At the PET-OMAD-S (machine-learned potential) level, ZnHgSe2 (Pmn2_1, #31) shows a formation energy from the elements of -0.4 eV per atom. According to LDA, Pb6SSe4Te (P3m1, #156) (remark: doubtful: it includes the strain energy of another functional's geometry) has a formation energy from the elements of -0.5 eV per atom. At the r2SCAN level, MgBaPF (P4/nmm, #129) shows a formation energy from the elements of -2.3 eV per atom. According to WC, Cd2Ge2P3As (C2) has a formation energy from the elements of -0.1 eV per atom. At the SCAN level, MgCdZn2O4 (Pmm2) (remark: doubtful: it includes the strain energy of another functional's geometry) shows a formation energy from the elements of -1.8 eV per atom. According to r2SCAN+rVV10, SnHgNa2SSe3 (Cm, #8) (remark: doubtful: it includes the strain energy of another functional's geometry) has a formation energy from the elements of -0.7 eV per atom. At the PBEsol level, In5Al2As4Bi3 (R3m) shows a formation energy from the elements of -0.1 eV per atom. According to LDA, Co2Zn3Y (Cmmm, #65) (remark: doubtful: it includes the strain energy of another functional's geometry) has a formation energy from the elements of -0.2 eV per atom. At the r2SCAN level, GaAlPt4Lu4 (C2/m, #12) shows a formation energy from the elements of -1.2 eV per atom. At the r2SCAN level, Zr2N2Se (P-3m1) shows a formation energy from the elements of -1.9 eV per atom. At the r2SCAN level, AgMgF4 (P2_1/c, #14) shows a formation energy from the elements of -2.5 eV per atom. At the PBEsol level, Lu6Pb3O2 (I4/mmm) shows a formation energy from the elements of -1.4 eV per atom. According to HSE06, AlV7 (Cmmm, #65) has a formation energy from the elements of -0.1 eV per atom. At the PBEsol level, ZnIrMo (P4mm, #99) shows a formation energy from the elements of -0.2 eV per atom. According to r2SCAN, Ga5P2AsSb2 (I-4m2, #119) has a formation energy from the elements of -0.3 eV per atom. At the r2SCAN level, MgHg3O4 (Pmmm) shows a formation energy from the elements of -0.9 eV per atom.